Within LAK, monoclinic SnGe2O6(001) [C2/c] (film thickness 8.0 Å) is found to have a VBM depth below vacuum of 7.36 eV.

Mg8Si3Ge [Pm-3m] was studied in PBE0, where its theoretical bandgap energy equals 1.14 eV.

Within r2SCAN, substitutional Cl on the N site in delta′-Ti2N (on 1 of 10 sublattice sites) is found to have a near-Fermi-level density of states (DOS, window half-width ≈ 0.4 eV) of 0.491 states/eV per atom.

monoclinic Li2CoTiO4 [C2/m] was studied in PBE (remark: without LO-TO splitting), where its ω_max(Γ) equals 581 1/cm.

Within PET-OMat-S (machine-learned potential), monoclinic Sn4Se2TeS [C2/m] is found to have a ΔE_f of -0.38 eV atom⁻¹.

orthorhombic CoPd2Ni(110) [Pmm2] (film thickness 4.3 Å) was studied in WC, where its net magnetization equals 0.82 μ_B/atom.

Within LDA, substitutional Ir on the Pt site (next to 3 Co and 9 Pt) in trigonal CoPt3Cu2 [P3m1] (x_Ir = 16.7%) is found to have a near-Fermi-level density of states (DOS, window half-width ≈ 0.4 eV) of 0.854 states/eV per atom, a spin polarization near the Fermi level of -22.68 %, a net μ_spin per cell of 3.835 Bohr magnetons and a largest on-site spin moment of 1.773 Bohr magnetons.

orthorhombic TaNbN2(100) [Amm2] (film thickness 4.4 Å) was studied in PW91, where its work function φ equals 4.16 eV.

Hf2TiZrS8 [P2/m] was studied in PBE+rVV10L (remark: doubtful: it includes the strain energy of another functional's geometry), where its ΔE_f equals -1.55 eV atom⁻¹.

The (110) surface of Cs2YAgF6 [Fm-3m] (13.3 Å film) was studied in HSE06+D3(BJ), where its VBM depth below vacuum equals 7.09 eV.

Zr substituting for Hf (next to 3 C and 3 N) in Hf2CN [R-3m] (6.25% Zr) was studied in PBEsol, where its near-Fermi-level density of states (DOS, window half-width ≈ 0.4 eV) equals 0.237 states/eV per atom.

Sr2TiNbO6 [Fm-3m] was studied in PBE, where its near-Fermi-level density of states (DOS, window half-width ≈ 0.4 eV) equals 0.214 states/eV per atom and its highest phonon frequency at q = 0 for the cell used in the calculation equals 760.8 1/cm.

Within RPBE, a neutral I monovacancy in rhombohedral Li2ClI [R-3m] (calculated in a cell of 28 atoms) is found to have a net μ_spin per cell of 1 Bohr magnetons and a largest on-site spin moment of 0.014 Bohr magnetons.

Within PBE, Sn substituting for Al (next to 6 Al, 2 Ta and 4 Ti) in TiTaAl2 [P2/m] (1 in 18) is found to have a cell length a of 5.025 angstrom, a lattice parameter b of 2.883 angstrom, a cell length c of 5.093 angstrom, a ⟨d_NN⟩ (dopant site, 12-fold coordination) of 2.947 angstrom and an atomic volume change ΔΩ/Ω_0 of 1.014 %.

Within PBE, tetragonal EuCo2Si2(101) [I4/mmm] (film thickness 7.3 Å) (remark: doubtful) is found to have a near-Fermi-level density of states (DOS, window half-width ≈ 0.2 eV) of 1.307 states/eV per atom and a spin polarization near the Fermi level of 46.48 %.

Within PBEsol+U, a neutral F interstitial defect in rhombohedral InGaZnO4 [R3m] (calculated in a cell of 28 atoms) (remark: doubtful) is found to have a net μ_spin per cell of 0.001 Bohr magnetons and a largest on-site spin moment of 0.001 Bohr magnetons.

rhombohedral Ga3Al2P5(11-20) [R3m] (film thickness 3.9 Å) was studied in PET-MAD-S 1.6 (machine-learned potential), where its E_surf equals 0.75 J/m2.

monoclinic InGaO3(100) (film thickness 12.7 Å) was studied in HSE06@PBE, where its VBM depth below vacuum equals 7.93 eV.

trigonal SnSi3(11-20) [P3m1] (8.0 Å layer with hydrogen surface passivation) was studied in LAK, where its electron affinity equals 2.94 eV.

Sn3ZnO4 [Pm-3m] was studied in PBEsol, where its average volume per atom equals 14.7 Å3/atom.

Within PBEsol, collapsed tetragonal CaFe2As2 is found to have an average volume per atom of 15.8 Å3/atom.

An ultrathin sheet of Ge4H was studied in LDA, where its electron affinity equals 4.31 eV.

Within r2SCAN, tetragonal Ga2AlP2As(100) [I-4m2] (film thickness 5.9 Å) is found to have an electron affinity of 5.02 eV.

SiGeN2O [Cc] was studied in SevenNet-0 (machine-learned potential), where its alloy formation enthalpy from the Cmc21 parent compounds Ge2N2O and Si2N2O equals 0.723 meV atom⁻¹.